formula; symmetry; case; theory; remark; result
MnTe; Cmcm; I substituting for Te, 1 in 16; DFT-r2SCAN; -; "D(E) averaged from about 0.4 eV below to about 0.4 eV above E_F 0.263 states/eV per atom; cell spin magnetic moment 0.000 μB; highest spin moment of any atom 4.162 μB"
Mg3CdCu8; P-4m2, #115; neutral missing copper atom (v_Cu) (site 1 of 2), 24-atom cell; LAK; -; D(E) averaged from about 0.4 eV below to about 0.4 eV above E_F 0.355 states/eV per atom
Ti3CN2; P-3m1; F substituting for N, 1 in 8; DFT-PBEsol; -; D(E) averaged from about 0.4 eV below to about 0.4 eV above E_F 0.373 states/eV per atom
PtPdSi2; Pmn2_1, #31; -; RPBE; -; D(E) averaged from about 0.4 eV below to about 0.4 eV above E_F 0.253 states/eV per atom
Hf2CN; P4/mmm; -; revTPSS; -; D(E) averaged from about 0.4 eV below to about 0.4 eV above E_F 0.211 states/eV per atom
TiTaSi4; F222; neutral Ta-on-Ti antisite, 36-atom cell; DFT-r2SCAN; -; D(E) averaged from about 0.4 eV below to about 0.4 eV above E_F 0.275 states/eV per atom
AlBP2; Imm2; -; DFT-r2SCAN; -; D(E) averaged from about 0.4 eV below to about 0.4 eV above E_F 0.128 states/eV per atom
Be2Si2As3P; Pm, #6; neutral missing silicon atom (v_Si) (next to 3 As and 1 P), 32-atom cell; DFT-PBEsol; -; D(E) averaged from about 0.4 eV below to about 0.4 eV above E_F 0.242 states/eV per atom
HfTaNb2C4; P4/mmm, #123; tin at the tantalum position (Sn_Ta), 1 in 4; DFT-PBE; -; D(E) averaged from about 0.4 eV below to about 0.4 eV above E_F 0.313 states/eV per atom
WFeGa2Ge2; P-4m2, #115; -; AM05; -; "D(E) averaged from about 0.4 eV below to about 0.4 eV above E_F 0.649 states/eV per atom; DOS spin polarization near E_F -22.88 %; highest spin moment of any atom 1.712 μB"
YAuZn4; P6/mmm, #191; -; WC; -; D(E) averaged from about 0.4 eV below to about 0.4 eV above E_F 0.400 states/eV per atom
Ti3IrSi4; Pm, #6; germanium at the silicon position (Ge_Si) (site 1 of 4), 1 in 16; RPBE; -; D(E) averaged from about 0.4 eV below to about 0.4 eV above E_F 0.560 states/eV per atom
Sn4S5Te2Se; Cm, #8; iodine at the tellurium position (I_Te), 16.7% I; DFT-r2SCAN; -; D(E) averaged from about 0.4 eV below to about 0.4 eV above E_F 0.120 states/eV per atom
NbSiC2; P6_3mc, #186; -; DFT-PBE; -; D(E) averaged from about 0.4 eV below to about 0.4 eV above E_F 0.386 states/eV per atom
W3Mo4; R3m; Cr substituting for W (next to 4 Mo and 4 W), 1 in 12; DFT-PBE; -; D(E) averaged from about 0.4 eV below to about 0.4 eV above E_F 0.580 states/eV per atom
PtNiSi2; Pmn2_1, #31; under -3.6% of biaxial strain in the (010) plane (on the ordered crystal's own axes); AM05; -; D(E) averaged from about 0.4 eV below to about 0.4 eV above E_F 0.289 states/eV per atom
Zr5C3Si2; C2/m, #12; -; DFT-r2SCAN; -; D(E) averaged from about 0.4 eV below to about 0.4 eV above E_F 0.306 states/eV per atom
TaMoS4; P-6m2, #187; -; DFT (LDA); -; D(E) averaged from about 0.4 eV below to about 0.4 eV above E_F 0.333 states/eV per atom
HfVH4; R-3m; -; DFT (LDA); -; "D(E) averaged from about 0.4 eV below to about 0.4 eV above E_F 0.512 states/eV per atom; highest spin moment of any atom 0.000 μB"
WGeSi; P4/mmm; Zn substituting for Si, 25% Zn; DFT-PBE; -; D(E) averaged from about 0.4 eV below to about 0.4 eV above E_F 0.321 states/eV per atom
EuGe2-type CaSi2; P-3m1; -; DFT-r2SCAN; -; D(E) averaged from about 0.4 eV below to about 0.4 eV above E_F 0.152 states/eV per atom
HfZr3CN3; P3m1, #156; -; LAK; -; D(E) averaged from about 0.4 eV below to about 0.4 eV above E_F 0.238 states/eV per atom
Au; I4/mmm; under +1.6% of biaxial strain in the (001) plane; DFT-PBEsol; doubtful: the k-mesh, or the interpolation on it, may be too coarse; D(E) averaged from about 0.4 eV below to about 0.4 eV above E_F 0.262 states/eV per atom
MnPdNi6; P4/mmm, #123; -; DFT-PBEsol; -; "D(E) averaged from about 0.4 eV below to about 0.4 eV above E_F 1.420 states/eV per atom; DOS spin polarization near E_F -26.85 %; highest spin moment of any atom 2.997 μB"
epsilon-TiO; -; lead at the titanium position (Pb_Ti) (6-fold site), 16.7% Pb; rev-vdW-DF2; -; D(E) averaged from about 0.4 eV below to about 0.4 eV above E_F 0.354 states/eV per atom
HfWN2; P-6m2, #187; oxygen at the nitrogen position (O_N), 12.5% O; LAK; -; D(E) averaged from about 0.4 eV below to about 0.4 eV above E_F 0.259 states/eV per atom
Mn2FeCo3Ni6; Pmm2, #25; -; DFT-r2SCAN; -; "D(E) averaged from about 0.4 eV below to about 0.4 eV above E_F 0.669 states/eV per atom; DOS spin polarization near E_F -52.46 %; highest spin moment of any atom 3.617 μB"
fluorite-type Al2Cu; -; -; DFT (LDA); -; D(E) averaged from about 0.4 eV below to about 0.4 eV above E_F 0.269 states/eV per atom
cubic Laves phase MgZn2; -; -; DFT-PBE; -; D(E) averaged from about 0.4 eV below to about 0.4 eV above E_F 0.295 states/eV per atom
NaAg2; Fd-3m, #227; neutral missing sodium atom (v_Na), 24-atom cell; DFT-PBEsol; -; D(E) averaged from about 0.4 eV below to about 0.4 eV above E_F 0.275 states/eV per atom
NiCuAl2; P4/mmm, #123; silver at the copper position (Ag_Cu), 12.5% Ag; DFT-r2SCAN; -; D(E) averaged from about 0.4 eV below to about 0.4 eV above E_F 0.226 states/eV per atom
Zr3Cu3PdSi2; P-62m, #189; -; DFT-PBE; -; D(E) averaged from about 0.4 eV below to about 0.4 eV above E_F 0.493 states/eV per atom